Simulation summary

## BaSb2B2O7 (R32, no. 155)
PET-OMAD-S (machine-learned potential) results
elastic stiffness c44: 15.14 GPa
Poisson's ratio νH in the Hill approximation: 0.397
polycrystalline longitudinal sound velocity: 4.462 km s⁻¹
polycrystalline shear wave velocity: 1.847 km s⁻¹
Debye temperature from elastic constants: 259.9 K

## YFeO3 (R-3c)
PBEsol results
electronic DOS in a window of about ±0.2 eV centered on the Fermi energy: 0.691 states/eV per atom
spin polarization around the Fermi energy: -61.66 %
maximum local spin moment: 2.147 μ_B

## MgO2 (Pa-3), -3% biaxial strain in the (001) plane, other dimensions held
G0W0+BSE results
binding energy Eb of the lowest-energy direct exciton: 3.350 eV
E_opt (first bright exciton): 7.927 eV
refractive index at λ = 589 nm from the Bethe–Salpeter equation: 1.640

## TeAsCl (P3m1)
LDA results
remark: doubtful
relative permittivity εr (electronic contribution, averaged over directions): 13.48
direction-averaged n(0): 3.672

## Hf2Ir (I4/mcm)
r2SCAN+SOC results
formation energy: -0.76 eV atom⁻¹

## PtS (R3m, no. 160)
PBEsol results
electronic DOS in a window of about ±0.2 eV centered on the Fermi energy: 0.380 states/eV per atom

## Cd6ZnTe7 (R3m, no. 160)
Stillinger-Weber (force field) results
remark: without LO-TO splitting
highest-frequency Γ mode without LO–TO splitting: 259 cm⁻¹

## KYS2 (P-3m1), on the lattice of KBiS2
revPBE0 results
strong-absorption onset (α = 10 μm⁻¹): 5.110 eV
R(589 nm): 12.08 %
n(589 nm): 2.066
k at 589 nm: 0.000
n(193 nm): 2.274
k at 193 nm: 0.725

## Na2SiN2 (C2/m), on the lattice of Na2CN2
GAM results
calculated Eg (direct): 1.342 eV

## LuMo5 (P4/mmm), on the lattice of LaMo5
r2SCAN results
remark: without LO-TO splitting
highest-frequency Γ mode without LO–TO splitting: 233 cm⁻¹

## CsKSe (P42/mmc, no. 131), fixed CsKS cell
r2SCAN+rVV10 results
calculated Eg (direct): 2.163 eV

## HfZrPt2S8 (C2/m)
HSE06+D3(BJ) results
hole effective mass (harmonic mean over directions): 0.728 mₑ
G_Hill: 40.52 GPa
Hill Young's modulus EH: 97.55 GPa
Γ-point frequency of the computational cell's topmost phonon branch: 375.6 cm⁻¹
enthalpy of mixing ΔH_mix from the P-3m1 end members HfPtS4 and ZrPtS4: 0.252 meV atom⁻¹
Poisson's ratio νH in the Hill approximation: 0.204

## XA-type Fe2CoSi
PET-OMat-S (machine-learned potential) results
remark: without LO-TO splitting
highest-frequency Γ mode without LO–TO splitting: 319 cm⁻¹

## LaY3Se6 (Fdd2, no. 43)
PBEsol results
bulk elastic modulus: 40 GPa

## K2MgSiS4 (I-42m, no. 121)
r2SCAN+D3(BJ)-ATM results
softest optical mode frequency at q = 0 (negative if unstable): 94.13 cm⁻¹
relative permittivity εr (electronic contribution, averaged over directions): 3.854
direction-averaged n(0): 1.963
signed birefringence (nε − nω): 0.094

## CdSc2ZrO (P4/mmm, no. 123)
LDA results
electronic DOS in a window of about ±0.2 eV centered on the Fermi energy: 0.492 states/eV per atom
G_Hill: 79.61 GPa
Hill Young's modulus EH: 198.6 GPa
elastic stiffness c11: 231.6 GPa
elastic stiffness c12: 76.67 GPa
elastic stiffness c13: 72.31 GPa

## BaCdOPo (P63mc, no. 186)
vdW-DF2 results
formation energy: -1.67 eV atom⁻¹

## La2Y2BiSb (Imma, no. 74)
HSE06 results
formation energy: -0.98 eV atom⁻¹

## Ba4SiGe3O12 (P1, no. 1)
PBEsol results
bulk elastic modulus: 56 GPa

## In2GaAl2N5 (R3m, no. 160)
r2SCAN results
softest optical mode frequency at q = 0 (negative if unstable): 62.85 cm⁻¹

## KPtO6I (P312, no. 149), (11-20) plane strained biaxially by +1.5%
r2SCAN results
softest optical mode frequency at q = 0 (negative if unstable): 96.83 cm⁻¹
relative permittivity εr (electronic contribution, averaged over directions): 3.767
direction-averaged n(0): 1.941

## TiAuAl (P-6m2)
HSE06 results
softest optical mode frequency at q = 0 (negative if unstable): 101.2 cm⁻¹

## AlB2-type HfB2 (P6/mmm), +1.5% uniaxial strain along [11-20]
MN12-SX results
electronic DOS in a window of about ±0.2 eV centered on the Fermi energy: 0.085 states/eV per atom

## Rb4SeTe (R-3m), -3.6% biaxial strain in the (11-20) plane
PBEsol results
energy relative to the unstrained structure: 8.833 meV atom⁻¹
average in-plane stress (tensile positive): -0.888 GPa